DFT results

compound  symmetry  functional  average volume per atom [Å3/atom]
InMg$_2$N  P6$_3$/mmc, No. 194  r2SCAN  16.9
Bi$_2$Au  I4/mmm, No. 139  r²SCAN+rVV10  25.9